formula	system	theory	remark	gallium 2p3/2 ionisation energy referred to the adsorbate-free surface's vacuum level after calibration against a single measured line [eV]
amorphous InGaZnO4 with 6.9 OH groups/nm²	surface Ga atom (bonded to 3 O, and to O of the adsorbate; 1.0 Å below the adsorbate-free surface's top heavy atom) beside adsorbed atomic O, coverage 0.86 × 10¹⁴ cm⁻²	PBEsol ΔSCF on r2SCAN+rVV10 geometries	its lab check passed, but had no case like this; one small patch, and a learned potential made the glass; the surface is metastable, as it has a lower form; its calibration, in a metal, may not carry over; a bond of the surface opens	1121.91